Calculated properties

short-circuited TiN(111)/Al0.67Sc0.33N(0001)/TiN(111) capacitor with a wurtzite film and Ti-terminated electrodes, 8 cation planes thick, ordered alloy with zigzag chains of the rarer cation, rock-salt TiN strained to fit the film, single domain, with 1/3 O added for each outermost cation at its top interface, polarized away from the top interface by PBEsol on r2SCAN+rVV10 geometries (remark: not checked against measurements; the electrode is strained by up to 5.6%; an interface reacted; includes any change in the interface's reconstruction) → uncorrected oxygen incorporation energy at the stoichiometric interface with respect to O2 at 0 K -4.14 eV per O added